Computed values

With r²SCAN, we obtain for phosphorus diffusing along a symmetric Σ3 (111)[1-10] tilt grain boundary in BCC molybdenum (remark: this method missed its lab check) a ΔE_seg (reference: most stable solute site in bulk Mo, negative = segregation favored) of -1.82 eV.